First-principles data

Within r2SCAN+rVV10, an unsupported 6-cation-layer (001) slab cleaved from ferroelectric o-ZrO2 (Pca21) (polar axis c, with 1 × (O added as a peroxide) on each face per 27 Å² cell, faces named by its polarization as cut) (remark: not checked against measurements; the film left that phase as it relaxed, and what it became depends on the search) is found to have a surface excess stress per side of the slab, parallel to the 5.06 Å cell axis (negative if compressive) of -0.06 N/m.